According to r²SCAN, the tetragonal ZrTa3C4 (100) surface (space group I4/mmm, No. 139) (remark: on (100), O next to Zr, H to C and Zr) has a barrier to splitting adsorbed H2O in r2SCAN of 0.50 eV and a transition-state energy for splitting H2O in r2SCAN of -0.213 eV.
At the r²SCAN level, the hexagonal Nb5Si3B (10-10) surface (space group P6_3/mcm, No. 193) (remark: on (10−10), O next to Nb, H to Nb and Si) shows a barrier to splitting adsorbed H2O in r2SCAN of 0.42 eV, an energy of H2O's fragments side by side in r2SCAN of -1.38 eV and a transition-state energy for splitting H2O in r2SCAN of -0.427 eV.
At the r²SCAN level, the orthorhombic FeIr2 (110) surface (space group Immm, No. 71) (remark: on (110), O next to Fe, H to Ir) shows a barrier to splitting adsorbed H2O in r2SCAN of 0.86 eV, a barrier to splitting gaseous H2O in r2SCAN of 0.31 eV, an energy of H2O's fragments side by side in r2SCAN of -0.29 eV and a transition-state energy for splitting H2O in r2SCAN of 0.305 eV.
At the r²SCAN level, the (010) surface of AgGa (space group Pmmn) (remark: on (010), O next to Ga, H to Ag) shows a barrier to splitting adsorbed H2O in r2SCAN of 1.31 eV, a barrier to splitting gaseous H2O in r2SCAN of 1.16 eV and a transition-state energy for splitting H2O in r2SCAN of 1.159 eV.